formula	space group	functional	remark	result
Li9Si4	P63/mmc	PET-OMat-S (machine-learned potential)	-	second-order elastic constant C<sub>44</sub> 24.12 GPa; maximum phonon frequency at Γ (simulation cell) 486.2 cm-1; VRH Poisson's ratio 0.194; longitudinal wave velocity of the polycrystalline aggregate 7.211 km s⁻¹; transverse sound velocity v<sub>t</sub> of the polycrystalline aggregate 4.441 km s⁻¹; Θ<sub>D</sub> (elastic) 593.1 K
InGaAlAs<sub>3</sub>	P3m1, #156	PBE	doubtful	second-order elastic constant C<sub>44</sub> 28.36 GPa; VRH Poisson's ratio 0.268; Vickers hardness (empirical model) 4.607 GPa; longitudinal wave velocity of the polycrystalline aggregate 4.515 km s⁻¹; transverse sound velocity v<sub>t</sub> of the polycrystalline aggregate 2.543 km s⁻¹; Θ<sub>D</sub> (elastic) 285.8 K
Ni<sub>2</sub>TiSnO<sub>6</sub>	R3, #146	rigid-ion Morse (force field)	-	second-order elastic constant C<sub>44</sub> 58.90 GPa
BaNi<sub>2</sub>Bi<sub>2</sub>O<sub>8</sub>	R-3, #148	MACE-MPA-0 (machine-learned potential)	doubtful: it relaxed to a cell whose proportions differ from the given one's by over 8%	second-order elastic constant C<sub>44</sub> 26.95 GPa; VRH Poisson's ratio 0.290; longitudinal wave velocity of the polycrystalline aggregate 3.730 km s⁻¹; transverse sound velocity v<sub>t</sub> of the polycrystalline aggregate 2.028 km s⁻¹; Θ<sub>D</sub> (elastic) 267.1 K